| Compound | Case | Theory | Remark | Result |
|---|---|---|---|---|
| non-crystalline SnO₂ | reaction Sn-O + CH3OH → Sn-OCH3 + H-O of one molecule with one Sn-O bond, at one 2.09 Å bond picked for a low product, with the attacked Sn bonded to 6 O, and the leaving O to 3 Sn at angles of 106° and 124° to the bond, with the molecule beside it, before it reacts | r2SCAN+rVV10 | a learned potential made the glass; other bonds change too | separation between the Sn under attack and the departing O 2.12 angstrom; Sn–O_mol distance at the attacked Sn 3.85 angstrom; internuclear distance r from the transferred H to the O of the attacking molecule 1.12 angstrom; distance between the leaving O and the transferred H 2.79 angstrom |
| amorphous Ga-Zn-O with Ga:Zn = 5:1 | O atom (bonded to 3 Ga; 3.65 Å from the defect) at interstitial H (charge -1; as H on metal; nearest metals Ga at 1.6 Å, Zn at 1.9 Å, Ga at 3.0 Å, Ga at 3.2 Å and Ga at 3.2 Å) | r²SCAN | such values missed their lab check; a learned potential made the glass; usually not the lowest form at this charge | C_Q(¹⁷O) 6.00 MHz; EFG asymmetry parameter η 0.24 |
| splitting of chemisorbed HF into fluorine and hydrogen adatoms on Ru(0001) pre-covered by fluorine at 11.8 atoms/nm² | 1.02 nm² cell | RPBE//rev-vdW-DF2 | not checked against measurements; an adsorbed state may be short-lived | reaction energy relative to isolated adsorbed species, without coadsorbate interactions 1.09 eV |
| hexagonal lanthanum sesquioxide | hafnium-vacancy pair (Hf_{La}–V_{O}), charge 0, spin 1/2, on the O site with 4 La at a mean 2.39 Å, about Cs symmetry, nucleus: Hf with 4 O at 2.04 to 2.19 Å, part of the defect, 3.49 Å from the atom with the most spin | DD-PBE0 on HSE06 geometries | this charge is never the stable one | atomic spin population (Voronoi partitioning) 0.076 electrons |
| In-Ga-Zn oxide (amorphous, 1:2:1 metal atomic ratio) | In atom (with a share of the trapped electrons; neighbours O at 2.11, 2.11 and 2.24 Å; nearest metal In at 2.91 Å; 3.6 Å from the defect) at an O vacancy holding one H (charge -1; as H on metal; the missing O was bonded to 1 In and 2 Ga; nearest metals Ga at 1.9 Å, Ga at 1.9 Å, Zn at 3.0 Å, Ga at 3.1 Å and Ga at 3.2 Å) | LAK on r2SCAN geometries | such values missed their lab check, which had only other elements; a learned potential made the glass; it may ionize in a larger cell; metals trap two of the electrons, and in HSE06 such forms are almost never as stable as charge +1; includes a lasting rearrangement of the glass | C_Q(¹¹⁵In) -343 MHz; EFG asymmetry parameter η 0.73 |
| hexagonal gallium mononitride | arsenic-zinc pair (As_{N}–Zn_{Ga}), in its lowest form at each charge | DD-r2SCAN | not checked against measurements | relaxation volume (charge state -1, electron reservoir at the VBM) 18.0 Å^3; relaxation volume ΔV_rel of the -1 charge state, Fermi energy at the conduction band edge 12.0 Å^3; dE_f/dε_∥ ((001) biaxial strain, tension positive, charge state -1, E_F = E_VBM) -315 meV/%; minimum ∂E_form/∂ε over orientations, uniaxial tension along [100] with lateral relaxation, charge state -1, Fermi level at E_v -110 meV/%; maximum strain derivative of the defect formation energy over orientations, uniaxial tension along [100], charge state -1, Fermi level at the VBM -104 meV/% |
| initially bare Cu(111), after adding 9.1 Cl per nm² | one impact of a neutral 50 eV Ar atom, incident along the normal, aimed at a point 0.1 Å from the highest atom, which is Cl, on a line that passes 0.11 Å from Cl 1.6 Å above the top and 1.10 Å from Cu 0.4 Å below the top, slab at 0 K | r2SCAN+rVV10 on r2SCAN geometries | not checked against measurements; the adsorbed layer starts crowded, so much of this may come from its strain's release; collision chains can meet their periodic images in this cell; a longer run might end differently; one trajectory, not a mean | net energy change of the relaxed slab plus any departed species at rest, relative to the pristine slab and the free projectile 0.25 eV |
| SiO2 on the polar faces of GaN | Ga dangling bond (backed by three N) with Ge in place of the Ga (charge 0; 0.4 Å into the GaN from the interface at the Ga face (0001) of GaN; nearest its centre are Ge at 0.0 Å, N at 2.0 Å and N at 2.0 Å) in a stack | PBEsol on HSE06 geometries | atoms' shifts narrowly missed their lab check; one small model of the interface | average initial-state Ga 2p BE shift due to the defect for 2 atoms 3.4 Å from its center -0.01 eV; initial-state shift in the 1s binding energy of one oxygen atom caused by the defect centered 3.4 Å away 0.03 eV |